DFT results

compound	symmetry	system	method	remark	result
the aqueous cleavage of the Ge-Ge bond of GeH2(GeH3)-GeH3 (a cluster model of germanium) by F⁻	-	2 further explicit waters, etchant at 1 mol/L, direct path with no adduct	ωB97M-V/C-PCM//B3LYP-D4	this method missed its lab check	Gibbs energy of the reactant complex relative to the separated reactants (25 °C) 42.8 kJ/mol; Gibbs energy of the first intermediate relative to the separated reactants (with the bond broken and a new group on the center, 25 °C) 123.5 kJ/mol; Gibbs energy of the second intermediate relative to the separated reactants (with the bond broken and a new group on the center, 25 °C) 115.2 kJ/mol; Gibbs energy of the third transition state relative to the separated reactants (H transfer, 25 °C) 135.5 kJ/mol; Gibbs energy of the product complex relative to the separated reactants (25 °C) 59.9 kJ/mol
bare AlN(10-10) surface	-	C atom (in C6O5W; bonded to O and W; one of 4 alike) of reacted W(CO)6 (split into C6O5W (on Al and N) and O (on Al)), coverage 1.08 per nm²	r2SCAN+rVV10	other products may be lower	bond length C-O 1.14 Å; bond length C-W 2.03 Å; height above the adsorbate-free surface's top heavy atom 3.4 Å
unimolecular gas-phase decomposition of Nb(CF3)Cl4 to NbCl4 + CF3	-	-	ωB97M-V//ωB97X-D3(BJ)	not checked against measurements	bond dissociation energy at 0 K 1.41 eV
CoSi	P213	randomly placed interstitial N atoms, 12.0 per 100 lattice sites, begun with parallel moments	LDA on PBEsol geometries	not fully relaxed	mean size of an atom's magnetic moment 0.00 μB; largest size of an atom's magnetic moment 0.01 μB
diffusion of subsurface Cl toward the Si-terminated C54-TiSi2(111) surface	-	axes a < b < c, 1.5 Cl atoms/nm², from its most stable site 2.15 to 4.3 Å deep to that on the surface	r2SCAN+rVV10 on rescaled rev-vdW-DF2 geometries	not checked against measurements; the clean surface is partly reconstructed; metastable, as a structure with a displaced host atom lies over 1 eV lower; the saddle leads to a state with a displaced host atom; not the effective barrier, as the route passes a lower minimum that would trap the atom	energy of the saddle point relative to the starting site (without zero-point energy) 0.09 eV
α-cristobalite SiO2(101) surface with 2.4 OSi(CH3)3 and 2.4 OH groups per nm²	-	intact adsorbed tBuCOOH, coverage 0.61 per nm²	r2SCAN on r2SCAN+rVV10 geometries	one of several forms of this termination; at best metastable, as a reacted form is lower	shift of the vacuum level by the adsorbate (relative to the adsorbate-free surface) -0.15 eV
CC(O)CHC(O)O* dissociation into OC(O)CHCO* and C* on Pt(111)	-	-	optB88-vdW//rev-vdW-DF2	the same calculation in rev-vdW-DF2 missed its lab check	activation barrier from the adsorbed reactant 0.65 eV
amorphous InGaZnO4 with a low mass density of 5.24 g cm⁻³	-	O atom (neighbours Zn at 2.00 Å (which has 4 O), In at 2.05 Å (5 O), In at 2.14 Å (5 O), Zn at 2.18 Å (4 O)), defect-free, quenched sample 8, 1 eV broadening, energy scale calibrated to ZnO's measured peak	r2SCAN with a full core hole	such values missed their lab check; a learned potential made the glass	onset of the O K-edge absorption (where the cross-section reaches 0.25 Mb) 531.76 eV; centroid of the O K-edge absorption (over 528 to 548 eV) 538.35 eV; peak energy of the O K-edge absorption (1st of 3 peaks) 533.9 eV; peak energy of the O K-edge absorption (2nd of 3 peaks) 538.4 eV; peak energy of the O K-edge absorption (3rd of 3 peaks) 543.2 eV
amorphous In2O3	-	O atom (neighbours In at 2.08 Å (which has 5 O), In at 2.20 Å (6 O), In at 2.29 Å (5 O), In at 2.45 Å (6 O); 2.32 Å from the defect) at an O vacancy (charge +2; the missing O was bonded to 4 In; nearest metals In at 2.5 Å, In at 2.5 Å, In at 2.5 Å, In at 2.7 Å and In at 3.5 Å), 1 eV broadening, energy scale calibrated to ZnO's measured peak	r2SCAN with a full core hole	such values missed their lab check; a learned potential made the glass	onset of the O K-edge absorption (where the cross-section reaches 0.25 Mb) 530.67 eV; centroid of the O K-edge absorption (over 528 to 548 eV) 538.03 eV; peak energy of the O K-edge absorption (1st of 3 peaks) 532.1 eV; peak energy of the O K-edge absorption (2nd of 3 peaks) 538.0 eV; peak energy of the O K-edge absorption (3rd of 3 peaks) 545.5 eV
monoclinic HfO2	P21/c	Zr on Hf's site next to interstitial O, charge -1, spin 1/2, about C1 symmetry, nucleus: O with 1 O at 2.03 Å and 3 Hf at 2.08 to 2.20 Å, 2.03 Å from the atom with the most spin	DD-PBE0 on HSE06 geometries	this charge is never the stable one	isotropic ¹⁷O hyperfine coupling a -50.7 MHz; axial ¹⁷O hyperfine coupling b (A∥ = a + 2b) -64.9 MHz; quadrupole coupling eQVzz/h of ¹⁷O -4.14 MHz; net spin on the atom (in its Voronoi cell) 0.384 electrons
Al2MgO4 spinel	#227	magnesium-site strontium (SrMg), with the pure elements as reservoirs	r2SCAN with HSE06 band edges	not checked against measurements	formation energy with Fermi level in mid gap 2.26 eV; most stable charge with Fermi level in mid gap 0.00 e
ordered Ga0.875Al0.125As	#216	gallium-site carbon (CGa), an ordered alloy, on the 4a site with 4 As neighbours at a mean 2.46 Å, with the pure elements as reservoirs	rev-vdW-DF2 with HSE06 band edges	not checked against measurements	formation energy with Fermi level in mid gap 4.22 eV; most stable charge with Fermi level in mid gap 1 e